DFT results

YGeTaO₆ (space group P312) | DFT (PBEsol) | formation energy from the elements -2.78 eV/atom